Calculated properties

PBE0-D3(BJ)//ωB97X-D3(BJ) run on the gas-phase dissociation NiMe → Ni + CH3 (remark: not checked against measurements; the double hybrid and the other functionals disagree) finished: bond dissociation energy at 0 K = 2.41 eV